First-principles data

* tetragonal Sr₂Ag₂TeSeF₂ in P4mm, no. 99: HSE06 optical dielectric constant 5.21, refractive index 2.28, optical anisotropy Δn 0.265, optical reflectivity at photon energies below Eg 0.153, clamped-ion polarisability 23.9 Å³ per formula unit